{"formula": "Ge2SSe", "case": "sheet", "xc": "LDA (VWN)", "remark": "doubtful", "average electron effective mass [m₀]": 0.20}
{"formula": "Pb2ZnS2Se", "sg": "P3m1", "xc": "GGA-PBE", "remark": "doubtful", "average electron effective mass [m₀]": 0.29}
{"formula": "Cs3LuCl3Br3", "sg": "R3m", "case": "at 1 GPa", "xc": "GGA-PBE", "average electron effective mass [m₀]": 0.40}
{"formula": "hafnium(IV) oxide (HfO2)", "sg": "#29", "case": "ε_biax = +0.8% in the (010) plane", "xc": "GGA-PBEsol", "average electron effective mass [m₀]": 1.72}
{"formula": "Sn3SiO8", "sg": "Cmmm", "case": "at 10 GPa", "xc": "LDA", "average electron effective mass [m₀]": 0.25}
{"formula": "HfSn3O8", "sg": "I-42m", "case": "at 7.5 GPa", "xc": "r2SCAN+rVV10", "average electron effective mass [m₀]": 0.26}
{"formula": "Mg2SnGeO4", "sg": "#8", "case": "-3% [100] uniaxial strain", "xc": "LDA", "average electron effective mass [m₀]": 2.16}
{"formula": "TaSbO5", "sg": "#6", "xc": "GGA-PBE", "average electron effective mass [m₀]": 0.46}
{"formula": "h-boron nitride", "sg": "#194", "case": "+0.8% [11-20] uniaxial strain", "xc": "SCAN", "average electron effective mass [m₀]": 0.53}
{"formula": "TiSnGe2O8", "sg": "#65", "xc": "GGA-PBE", "average electron effective mass [m₀]": 0.79}
{"formula": "Cs3LiGe4", "sg": "#62", "xc": "mBJ", "average electron effective mass [m₀]": 0.66}
{"formula": "PbSeO3", "case": "sheet, +1.5% biaxial strain in its plane", "xc": "GGA-PBEsol", "average electron effective mass [m₀]": 1.02}
{"formula": "CdZrN2", "sg": "#166", "xc": "GGA-PBE", "remark": "doubtful", "average electron effective mass [m₀]": 0.23}
{"formula": "YBaPI2", "sg": "P-6m2", "case": "at 6 GPa", "xc": "r2SCAN+rVV10", "average electron effective mass [m₀]": 1.39}
{"formula": "niobium oxide trichloride (NbOCl3)", "sg": "#113", "case": "+3.6% [100] uniaxial strain, lateral dimensions fixed", "xc": "r2SCAN+D3(BJ)", "remark": "doubtful: the differences between the cells may be largely numerical noise or rounding", "average electron effective mass [m₀]": 6.31}
{"formula": "Cd3In2GeO8", "sg": "#8", "xc": "GGA-PBE", "average electron effective mass [m₀]": 0.13}
{"formula": "GaAlN2", "sg": "#156", "case": "+1% biaxial strain in (0001), no Poisson relaxation", "xc": "r²SCAN", "average electron effective mass [m₀]": 0.23}
{"formula": "GaAlB2N4", "sg": "#156", "case": "ε_biax = +1.5% in the (0001) plane", "xc": "GGA-PBEsol", "average electron effective mass [m₀]": 0.65}
{"formula": "RbScHf2O6", "sg": "Amm2", "case": "at 7.5 GPa", "xc": "r²SCAN", "remark": "doubtful", "average electron effective mass [m₀]": 2.13}
{"formula": "Ca4PdO6", "sg": "#167", "case": "-3.6% biaxial strain in (0001), no Poisson relaxation", "xc": "r²SCAN", "average electron effective mass [m₀]": 1.66}
{"formula": "HgZnSSe", "sg": "#160", "xc": "GLLB-SC", "average electron effective mass [m₀]": 0.08}
{"formula": "Cu2AlGaO4", "sg": "P-3m1", "xc": "GGA-PBEsol", "average electron effective mass [m₀]": 0.54}
{"formula": "Si5GeN8", "sg": "Pm", "case": "-1.5% uniaxial strain along [100]", "xc": "GGA-PBEsol", "average electron effective mass [m₀]": 0.48}
{"formula": "ZrSi2N4", "sg": "Pm", "xc": "GGA-PBE", "remark": "doubtful: the k-points may have missed a band edge, or a crossing of bands", "average electron effective mass [m₀]": 1.08}
{"formula": "Y2InGaO6", "sg": "P-6m2", "case": "+1% biaxial strain in the (0001) plane", "xc": "GGA-PBEsol", "average electron effective mass [m₀]": 0.37}
{"formula": "lithium scandium oxide (LiScO2)", "sg": "#187", "xc": "GGA-PBE", "remark": "doubtful", "average electron effective mass [m₀]": 0.89}
{"formula": "Cd7MgSe8", "sg": "#156", "xc": "r²SCAN", "average electron effective mass [m₀]": 0.11}
{"formula": "CdInAlO4", "sg": "#160", "xc": "GGA-PBE", "average electron effective mass [m₀]": 0.23}
{"formula": "germanium(II) telluride (GeTe)", "case": "sheet", "xc": "revPBE", "remark": "doubtful", "average electron effective mass [m₀]": 0.11}
{"formula": "Lu4AlNbO10", "sg": "#9", "case": "ε_biax = -1.2% in the (100) plane", "xc": "GGA-PBE", "remark": "doubtful", "average electron effective mass [m₀]": 7.67}
{"formula": "α-cesium fluorosulfinate", "case": "ε_biax = -3% in the (001) plane", "xc": "GGA-PBEsol", "remark": "doubtful", "average electron effective mass [m₀]": 3.00}
{"formula": "BaSrMg4Bi4", "sg": "P-3m1", "case": "+1.2% uniaxial strain along [1-100]", "xc": "GGA-PBE", "average electron effective mass [m₀]": 0.03}